DFT results

Ag segregant at the coincidence interface between Ir(111) and β-Si3N4(0001), 1 solute per 1.60 nm², 25:3 surface unit cell match, twist angle 30°, Si3N4 strain 3.2% and 3.2% by RPBE (remark: the same calculation in r2SCAN missed its lab check; an idealized interface, with no sites tried inside the Si3N4; the fracture surfaces are metastable; includes a transfer of charge that parted faces wouldn't have) => ΔW_sep per solute atom (Rice-Wang), solute on the Si3N4 fracture surface, negative for embrittlement 0.51 eV
MgO (Fm-3m), Li on Mg's site next to Li on Mg's site, charge 0, spin 1, about D2h symmetry, nucleus: O with 5 Mg at 2.07 to 2.10 Å and 1 Li at 2.12 Å, 3.04 Å from the atom with the most spin, mean of 4 alike by DFT-HSE06 (remark: HSE06, which gave the structure, may spread the hole too far) => a_iso(¹⁷O) -2.84 MHz, axial component of the ¹⁷O hyperfine tensor, (A∥ − A_iso)/2 -3.69 MHz, ¹⁷O nuclear quadrupole coupling e²Qq/h -0.76 MHz, quadrupole asymmetry parameter 0.29, local spin population from Voronoi analysis 0.052 electrons, local s-channel spin population (PAW-sphere projection) 0.001 electrons
RuAl(110) with 1.0 Br per nm² on its terrace, etch step *RuBr + *Br → RuBr2(g) (the Ru is an adatom, and takes Br from the terrace), in-plane supercell area: 1.00 nm2 by r2SCAN+rVV10 (remark: r2SCAN+rVV10's magnetism here may be an artefact) => Bader charge on the reacting Al atom in the transition state 1.97 e, Bader charge on the reacting Br atom in the transition state -0.48 e
Si(100)-(2×1), with one F on each dimer atom, C atom (in C8H24N4Zr; bonded to 3 H and N; one of 8 alike) of reacted Zr(NMe2)4 (split into C4H12F2N2Zr (with F2 from the slab, with no bond to the surface) and 2 × C2H6N (on Si)), coverage 0.85 per nm² by PBEsol ΔSCF on r2SCAN+rVV10 geometries (remark: not checked against measurements; other products may be lower) => core-electron binding-energy shift, C 1s, relative to C bonded to 3 H and N in Zr(NMe2)4 gas, averaged over 8 such sites 0.08 eV
the aqueous cleavage of the Zr-N bond of ZrF3-NHZr(OH)3 (a cluster model of the oxidised surface of a nitride of Zr) by H2O2 (keeping its O-O bond), 3 further explicit waters, etchant at 1 mol/L, a path on which the metal first binds the new group by ωB97M-V/C-PCM//B3LYP-D4 (remark: this method missed its lab check; the change with temperature is unreliable; the metal has fewer neighbors than in many solids, so may react far more easily than its film; the metal may hold too few waters; ωB97M-V's barriers on metals are below measured ones; forms with a further bridge, which can be much lower, were left out) => lg(k/s⁻¹) per bond from Eyring theory at 80 °C and c(etchant) = 1 mol/L 1.5
fcc Cu Σ5(210)[001] STGB (Zn on a host site at the boundary), coverage of 1 Zn per 0.14 nm² of grain boundary, strained in tension perpendicular to the boundary at 0 K without Poisson contraction, 30-site bicrystal supercell with a smallest lateral dimension of 3.6 Å and boundaries separated by 12 Å by DFT-r2SCAN => average transverse stress at the stress maximum along the load axis, positive in tension 12.1 GPa, tangential stress on the boundary plane at the peak normal stress 0.0 GPa
the aqueous conversion of [Ge(C2O4)2(OH)(H2O)]⁻ (octahedral, singlet, ligand bound by 4 carboxyl O) to [Ge(C2O4)2(OH)]⁻ (trigonal bipyramidal, singlet, ligand bound by 4 carboxyl O), balanced by liquid water; ligand, in any protonation state: oxalate by LC-ωPBE-D3(BJ)/SMD//B3LYP-D4 with no outer waters (remark: not checked against measurements) => Gibbs energy change under standard-state conditions at 25 °C 6.7 kJ mol⁻¹
amorphous ternary oxide containing gallium and zinc in a mole ratio of 2 to 1, Ga atom (bonded to 4 O; 2.67 Å from the defect) at interstitial H (charge -1; as a hydroxyl; nearest metals Zn at 2.2 Å, Zn at 2.5 Å, Ga at 2.5 Å, Ga at 2.7 Å and Ga at 2.7 Å) by DFT-r2SCAN (remark: such values missed their lab check; a learned potential made the glass; the structure isn't a minimum in HSE06; metals trap two of the electrons; includes a lasting rearrangement of the glass) => ⁷¹Ga C_Q 20.1 MHz, η (EFG) 0.13
*SiH3I → *SiH2I + *H on Mo5Si3(110) (Si-terminated) by harmonic transition-state theory on optB88-vdW//rev-vdW-DF2 (remark: the same calculation in rev-vdW-DF2 missed its lab check on barriers; it probably has a faster way to split; no saddle, as the path falls straight to the products) => base-10 logarithm of the forward reaction rate constant in s⁻¹ at 200 °C 11.7, base-10 logarithm of the forward reaction rate constant in s⁻¹ at 300 °C 11.9, base-10 logarithm of the forward reaction rate constant in s⁻¹ at 400 °C 12.1, log10(k_rev/s⁻¹) at 300 °C, per site at unit coverages 5.0, log10 of the reactive sticking coefficient at 300 °C 0.0
bare rutile TiO2(110), ordered monolayer of the sulfonic acid C6H6O3S (R-SO3H → RSO3* + H*, R = phenyl, H* on a surface anion), 3.49 molecules per nm², 2 per cell by optB88-vdW on rev-vdW-DF2 geometries (remark: this kind of calculation missed its lab check; sensitive to the slab's thickness; such changes were mostly too negative) => work function shift relative to the uncoated surface, from the vacuum potential step in the absence of band bending -1.33 eV
Lu2Ni2Al (Immm) by DFT-HSE06 (remark: not checked against measurements) => ρλ along the a axis at constant λ 9.24 ×10⁻¹⁶ Ω m², resistivity–mean free path product for transport along b, constant-λ approximation 30.8 ×10⁻¹⁶ Ω m², ρ₀λ product along c (constant mean free path approximation) 13.4 ×10⁻¹⁶ Ω m², product of bulk resistivity and electron mean free path, averaged over current directions, with constant mean free path 13.9 ×10⁻¹⁶ Ω m²
GeS2 glass, reaction Ge-S + H2 → Ge-H + H-S of one molecule with one Ge-S bond, attack on the Ge of an GeS4 unit at one 2.33 Å bond chosen for a low saddle point, leaving S shared by 3 Ge at 76° and 81° to that bond by r2SCAN+rVV10 (remark: barely checked against measurements; a learned potential made the glass; probably about 0.2 eV too low, to judge by coupled cluster on molecules; a higher saddle may lie on the way) => transition-state energy relative to the gas-phase molecule and pristine glass 0.58 eV, transition-state energy above the molecule's lowest state beside the bond 0.62 eV
Ge(100)-(2×1) with 0.5 ML OH and 0.5 ML H (one of each on every dimer, OH all on one side of the row), band of the O-H stretch of weakly hydrogen-bonded OH bonded to Ge and Hf (one mode per cell) at the reacting site after the step O-H* + HfCl4 → O-HfCl3* + HCl, slab model with a cell area of 1.3 nm² by DFT-PBEsol (remark: not checked against measurements; the product may have lower forms) => IR band intensity per simulation cell (electric field along the surface normal) 37 km/mol
reaction HI* → H* + I* on Si-terminated IrSi(011) (axes b < a < c) precovered with 8.9 I per nm², periodic surface cell of 1.57 square nanometres by rev-vdW-DF2 (remark: not checked against measurements; the layer rearranges into a higher form than its reference, and a lower one may exist) => ΔEr (each adsorbed species calculated separately) -0.09 eV
initially pristine α-Al2O3(0001) after substitution of 2 F for each of 7.3 O atoms per nm², removal of one surface atom as AlF3(g), in-plane supercell area: 1.37 nm2 by rev-vdW-DF2//r2SCAN+rVV10 (remark: not checked against measurements; a rebuilt layer, which a real surface needn't reach; an upper bound) => removal energy of the most easily removed site found, with surface species providing any ligands 2.49 eV
polar orthorhombic HfO2 (Pca21), substitutional zirconium on the hafnium site next to substitutional silicon on the hafnium site, charge +1, spin 1/2, about C1 symmetry, nucleus: Zr with 7 O at 2.00 to 2.71 Å, part of the defect, 2.71 Å from the atom with the most spin by r2SCAN on HSE06 geometries (remark: the electron may be partly the host's own; the isotropic part lacks core polarization; in a test radical the isotropic part was over 25% off the all-electron value) => anisotropic component (A∥ − A_iso)/2 of the ⁹¹Zr hyperfine tensor -0.40 MHz